{"compound": "monoclinic GaFeLa2O6", "space_group": "No. 14", "system": "at T = 600 K", "method": "r2SCAN+U", "lattice thermal conductivity along the a axis within a single 100 nm grain [W/m·K]": 2.3, "κL along b in a single 100 nm grain [W/m·K]": 2.1, "lattice thermal conductivity κL of an individual 100 nm crystallite along the c axis [W/m·K]": 2.1}
{"compound": "chalcopyrite CdSnP2", "space_group": "I-42d", "system": "holes", "method": "r2SCAN + spin-orbit coupling", "remark": "The undoped crystal's own electrons and holes change the coefficient by 10 μV/K or more up to 10¹⁸ per cm³ at 900 K, and the second set's often at heavier doping and lower temperature too. Those values hang on the gap, and on giving electrons and holes the same relaxation time. r2SCAN usually makes a gap too narrow. HSE06 gives these bands a gap of 1.24 eV", "Seebeck coefficient S at T = 300 K and doping concentration 1e+18 cm⁻³ [μV K⁻¹]": 440, "Seebeck coefficient S at T = 300 K and doping concentration 1e+19 cm⁻³ [μV K⁻¹]": 264, "Seebeck coefficient S at T = 300 K and doping concentration 1e+20 cm⁻³ [μV K⁻¹]": 135, "Seebeck coefficient S at T = 300 K and doping concentration 1e+21 cm⁻³ [μV K⁻¹]": 48}
{"compound": "orthorhombic ordered Mg0.5Hg0.5Se", "space_group": "No. 31", "system": "holes", "method": "HSE06 + spin-orbit coupling", "Seebeck coefficient S at T = 600 K and doping concentration 1e+18 cm⁻³ [μV K⁻¹]": 559, "Seebeck coefficient S at T = 600 K and doping concentration 1e+19 cm⁻³ [μV K⁻¹]": 363, "Seebeck coefficient S at T = 600 K and doping concentration 1e+20 cm⁻³ [μV K⁻¹]": 185, "Seebeck coefficient S at T = 600 K and doping concentration 1e+21 cm⁻³ [μV K⁻¹]": 72}
{"compound": "hexagonal InLuO3", "space_group": "No. 185", "method": "r²SCAN", "powder SHG coefficient [pm/V]": 0.68, "largest second-harmonic generation d coefficient for all-parallel polarisations [pm/V]": 0.75, "Miller's delta [pm/V]": 0.021}
{"compound": "orthorhombic CuLaBaSe2S", "space_group": "No. 63", "method": "r2SCAN+rVV10 and r2SCAN", "Fröhlich polaron constant α of conduction electrons": 1.52, "electron polaron binding energy [meV]": 38, "electron effective mass including polaronic renormalisation [m_e]": 0.78, "valence-band Fröhlich constant": 1.84, "polaron binding energy Ep (holes) [meV]": 46, "hole polaron effective mass [m_e]": 1.2}
{"compound": "rhombohedral Sb2Te2S", "space_group": "No. 166", "system": "holes", "method": "r2SCAN + spin-orbit coupling", "remark": "The undoped crystal's own electrons and holes change the coefficient by 10 μV/K or more up to 10¹⁸ per cm³ at 300 K, up to 10¹⁹ at 600 K and up to 10¹⁹ at 900 K, and the second set's often at heavier doping and lower temperature too. Those values hang on the gap, and on giving electrons and holes the same relaxation time. r2SCAN usually makes a gap too narrow. HSE06 gives these bands a gap of 0.15 eV", "maximum power factor per unit relaxation time (PF/τ) for Seebeck magnitudes ≥ 100 μV/K at 300 K [×10¹⁰ W/(m K² s)]": 18}
{"compound": "Mg2HgZn2Se5", "space_group": "I-4m2", "method": "r2SCAN+rVV10 and r2SCAN", "maximum squared thickness-shear coupling factor [%]": 3.5, "maximum e31,f [C/m²]": 0.33, "maximum harvesting FOM (e31,f)²/(ε_0ε_r) [GPa]": 1.1}
{"compound": "orthorhombic ordered AgTe0.5S0.5", "space_group": "No. 36", "system": "holes", "method": "HSE06 + spin-orbit coupling", "Seebeck coefficient S at T = 300 K and doping concentration 1e+18 cm⁻³ [μV K⁻¹]": -29, "Seebeck coefficient S at T = 300 K and doping concentration 1e+19 cm⁻³ [μV K⁻¹]": -22, "Seebeck coefficient S at T = 300 K and doping concentration 1e+20 cm⁻³ [μV K⁻¹]": 37, "Seebeck coefficient S at T = 300 K and doping concentration 1e+21 cm⁻³ [μV K⁻¹]": 16}
{"compound": "orthorhombic NiNa3H5", "space_group": "No. 63", "method": "r²SCAN", "Ni–H nearest-neighbor distance [Å]": 1.52, "Na–H nearest-neighbor distance [Å]": 2.23}
{"compound": "LaGaTe2", "space_group": "P21/m", "system": "at 300 K", "method": "r2SCAN+rVV10", "κL,a [W/m·K]": 1.1, "lattice thermal conductivity along the b axis [W/m·K]": 1.0, "c-axis lattice thermal conductivity [W/m·K]": 1.1}
{"compound": "cristobalite-like germanium diselenide", "space_group": "No. 122", "method": "r2SCAN+rVV10 and r2SCAN", "Fröhlich polaron constant α of conduction electrons": 0.902, "electron polaron binding energy [meV]": 20, "electron effective mass including polaronic renormalisation [m_e]": 0.82, "valence-band Fröhlich constant": 0.785, "polaron binding energy Ep (holes) [meV]": 18, "hole polaron effective mass [m_e]": 0.55}
{"compound": "trigonal Ga2SrBaSi2", "space_group": "No. 164", "method": "r²SCAN", "electron-phonon resistivity at 300 K [μΩ·cm]": 130}
{"compound": "monoclinic SnTeSe4", "space_group": "No. 10", "system": "holes", "method": "r2SCAN + spin-orbit coupling", "remark": "The undoped crystal's own electrons and holes change the coefficient by 10 μV/K or more up to 10²⁰ per cm³ at 300 K, up to 10²⁰ at 600 K and up to 10²¹ at 900 K, and the second set's often at heavier doping and lower temperature too. Those values hang on the overlap, and on giving electrons and holes the same relaxation time. r2SCAN can close a real gap. HSE06 gives these bands a gap of 0.22 eV", "peak τ-scaled power factor σS²/τ at 300 K [×10¹⁰ W/(m K² s)]": 26, "peak τ-scaled power factor σS²/τ at 600 K [×10¹⁰ W/(m K² s)]": 58, "peak τ-scaled power factor σS²/τ at 900 K [×10¹⁰ W/(m K² s)]": 74}
{"compound": "orthorhombic AgLaSrSe2S", "space_group": "No. 63", "system": "holes", "method": "r2SCAN + spin-orbit coupling", "Seebeck coefficient S at T = 900 K and doping concentration 1e+18 cm⁻³ [μV K⁻¹]": 729, "Seebeck coefficient S at T = 900 K and doping concentration 1e+19 cm⁻³ [μV K⁻¹]": 531, "Seebeck coefficient S at T = 900 K and doping concentration 1e+20 cm⁻³ [μV K⁻¹]": 336, "Seebeck coefficient S at T = 900 K and doping concentration 1e+21 cm⁻³ [μV K⁻¹]": 162}
{"compound": "monoclinic bismuth dioxide", "space_group": "No. 15", "system": "conduction-band electrons", "method": "HSE06 + spin-orbit coupling", "Seebeck coefficient S at T = 900 K and doping concentration 1e+18 cm⁻³ [μV K⁻¹]": -663, "Seebeck coefficient S at T = 900 K and doping concentration 1e+19 cm⁻³ [μV K⁻¹]": -465, "Seebeck coefficient S at T = 900 K and doping concentration 1e+20 cm⁻³ [μV K⁻¹]": -270, "Seebeck coefficient S at T = 900 K and doping concentration 1e+21 cm⁻³ [μV K⁻¹]": -97}
{"compound": "monoclinic MgSrBaSi2O7", "space_group": "No. 4", "method": "r²SCAN", "elastic constant C46 [GPa]": 0.5}